{"compound": "S substituting for Ru at the Σ3 (111)[1-10] symmetric tilt grain boundary in CsCl-type RuAl", "system": "1.62 solute atoms per nm²", "method": "RPBE", "remark": "not checked against measurements", "E_seg at the most stable site vs. the same site type in bulk RuAl (negative if bound) [eV]": -1.17}